(110)-oriented HoMoO4Cl surface (C2/m, #12) by r²SCAN -> surface energy 0.49 J/m2
(10-17)-oriented GeSi surface (R-3m, #166) by r²SCAN -> surface energy 1.22 J/m2
(211)-oriented Ag2HgSnS4 surface (I-4, #82) by r²SCAN+rVV10 (remark: perhaps lowered by a distortion) -> surface energy 0.52 J/m2
(110)-oriented Ba4LaSbSe4 surface (I4/m, #87) by r²SCAN+rVV10 -> surface energy 0.57 J/m2
Hf9AlSi4 (Fmmm), (001) surface by r²SCAN -> surface energy 1.93 J/m2
(331)-oriented ScW2Mo surface (F-43m, #216) by r²SCAN -> surface energy 2.48 J/m2
TaTe2I2 (C2/m), (20-1) surface by r²SCAN+rVV10 -> surface energy 0.18 J/m2
(2-21)-oriented Ba7Bi2Te4 surface (P1, #1) by r²SCAN+rVV10 -> surface energy 0.56 J/m2
(110)-oriented LaCoGe3 surface (I4mm, #107), spin-restricted by r²SCAN -> surface energy 1.18 J/m2
(11-1)-oriented NiPd3Cu2In2 surface (C2/m, #12), spin-restricted by r²SCAN -> surface energy 1.27 J/m2
(211)-oriented Er6Cu2Al surface (Immm, #71) by r²SCAN -> surface energy 1.29 J/m2
(010)-oriented TlBi7In3IrTa4O28 surface (P1, #1) by r²SCAN (remark: perhaps lowered by a distortion) -> surface energy 0.91 J/m2